At the HISS level, BaCuPF (P4/nmm) shows a K$_{0}$ of 66 GPa. According to hybrid DFT (HSE06), defect chalcopyrite MgGa$_{2}$Se$_{4}$ has a Debye temperature (elastic) of 243.3 K. At the DFT (r2SCAN) level, MnP-type NiGe ((001)-plane biaxial strain: -2%) shows a min. optical phonon freq. at Γ (imag. as negative) of 105.9 cm-1. According to MACE-MPA-0 (machine-learned potential), Ti4SiGe3Te4 (I-42m) has an E$_{form}$ of -0.6 eV atom⁻¹. According to DFT (r2SCAN), HgSn$_{2}$Se$_{2}$Te (P3m1) (cell parameters taken from PbSn$_{2}$Se$_{2}$Te) (remark: doubtful: a control may not isolate what it is meant to, or may not be quite as described) has a computed minimum direct band gap of 0.858 eV. At the DFT (r2SCAN) level, AlNbO$_{4}$ (I$\bar{4}$m2) shows a cell volume per atom of 11 A^3/atom. According to hybrid DFT (HSE06), NbW$_{4}$Mo (P3m1) has a computed band gap E$_{g}$ of 0.0 eV. According to hybrid DFT (HSE06), Ta$_{4}$NiIr$_{7}$ (C2/m) ((001)-plane biaxial strain: +2%) has a computed band gap E$_{g}$ of 0.0 eV. According to DFT (PBEsol), InAl$_{3}$AsSb$_{3}$ (R3m) has a K$_{0}$ of 54 GPa. According to DFT (r2SCAN), In$_{2}$AlGa$_{3}$As$_{4}$Sb$_{2}$ (Cm) has a highest zone-center phonon frequency of the computed cell of 350.4 cm-1 and an E$_{mix}$ (ref. InGa$_{2}$As$_{2}$Sb and InAl$_{2}$As$_{2}$Sb, both Cm) of 8.465 meV/atom. At the hybrid DFT (HSE06) level, CsNaS (P$\bar{6}$m2) shows a Debye temperature (elastic) of 183.8 K. At the DFT (PBEsol) level, Pt2CuB (P-3m1) (on the lattice of Pt2AgB) shows a mean distance to the closest neighbouring atom of 2.321 Å and a mean bond length between the Cu site and its 6 nearest neighbours of 2.747 Å. At the hybrid DFT (HSE06) level, LaZrN2 (R-3m) (remark: doubtful: it includes the strain energy of another functional's geometry) shows an E$_{form}$ of -1.6 eV atom⁻¹. According to SevenNet-l3i5 (machine-learned potential), rhombohedral BaSnF6 (No. 166) (with the lattice vectors of BaIrF6) (remark: without LO-TO splitting) has a highest phonon wavenumber at q = 0 (without LO–TO splitting) of 550 cm-1. According to SCAN+rVV10, LaYInZn (F$\bar{4}$3m) has an electronic density of states near the Fermi level (within about 0.2 eV) of 0.801 states/eV per atom and an average electron speed at the Fermi level of 3.180 10⁵ m/s. According to DFT (PBEsol), PbGe$_{5}$Si$_{2}$ (P3m1) (remark: without LO-TO splitting) has a highest phonon wavenumber at q = 0 (without LO–TO splitting) of 450 cm-1. According to PET-OMat-S (machine-learned potential), ordered Si$_{0.5}$Ge$_{0.5}$ (Imm2) (pressure: 2 GPa) has a cell volume per atom of 23 A^3/atom. According to DFT (PBEsol), BeZnTeS (Pm) has a v$_{t}$ (polycrystal) of 2.782 km s⁻¹ and a Debye temperature (elastic) of 336.9 K. At the DFT (PBEsol) level, Mg$_{5}$Se$_{2}$STe$_{2}$ (Cm) shows a highest zone-center phonon frequency of the computed cell of 338.5 cm-1, an E$_{mix}$ (ref. Mg$_{5}$Se$_{3}$Te$_{2}$ and Mg$_{5}$S$_{3}$Te$_{2}$, both Imm2) of 1.461 meV/atom and a directionally averaged hole effective mass (harmonic mean) of 0.597 m₀. According to DFT (PBEsol), K$_{5}$AuBi$_{2}$ (R$\bar{3}$m) has a K$_{0}$ of 16 GPa. At the HSE06+D3(BJ) level, CuSiSO$_{2}$ (Pmc2$_{1}$) (remark: doubtful) shows a computed band gap E$_{g}$ of 0.6 eV. According to HISS, In$_{3}$GaP$_{3}$Sb (R3m) has a cell volume per atom of 26 A^3/atom. According to PET-OMat-S (machine-learned potential), IrNiCu$_{2}$ (P4mm) has an E$_{form}$ of 0.1 eV atom⁻¹. At the DFT (LDA) level, BSi$_{2}$As (I$\bar{4}$2d) (remark: doubtful: the gap is so narrow that the bands may be crossed or inverted) shows a computed band gap E$_{g}$ of 0.0 eV. At the DFT (r2SCAN) level, TiMnRhGe (F-43m) shows a directionally averaged hole effective mass (harmonic mean) of 0.322 m₀. At the DFT (r2SCAN) level, ZrNb$_{3}$C$_{3}$ (R3m) (pressure: 3 GPa) shows a min. optical phonon freq. at Γ (imag. as negative) of 64.62 cm-1. According to DFT (PBEsol), Au$_{2}$ZnSb (R3m) has a K$_{0}$ of 96 GPa. According to DFT (PBEsol), BeCd$_{2}$Zn$_{5}$Te$_{8}$ (R3m) has an E$_{form}$ of -0.4 eV atom⁻¹. According to DFT (PBEsol), LaCuO2 (P63/mmc) has a Voigt–Reuss–Hill shear modulus of 26.67 GPa, an E$_{Hill}$ of 74.02 GPa, an elastic modulus C$_{11}$ of 163.9 GPa, an elastic modulus C$_{12}$ of 71.88 GPa and an elastic modulus C$_{13}$ of 79.63 GPa. According to HSEsol, Ga2AlBAs4 (P-42m) has a computed minimum direct band gap of 1.666 eV. According to DFT (r2SCAN), Ti$_{5}$Cu$_{3}$ (P$\bar{4}$m2) has a spin polarisation of the electronic states near the Fermi level of 15.09 % and a largest on-site spin moment of 0.888 Bohr magnetons. At the DFT (PBEsol) level, PdInAu$_{2}$Sn$_{2}$ (R3m) (remark: without LO-TO splitting) shows a highest phonon wavenumber at q = 0 (without LO–TO splitting) of 173 cm-1.